Simulation summary

According to PW6B95-D3(BJ)//ωB97X-D3(BJ), the oxidative addition of HBr to Ir(acac)(CO) to form IrH(acac)Br(CO) in the gas phase (acac: acetylacetonate) (remark: the same calculation in ωB97M-V missed its lab check on transition metals' reaction enthalpies) has a ΔH$_{rxn}$ at 298 K of -214.8 kJ mol⁻¹.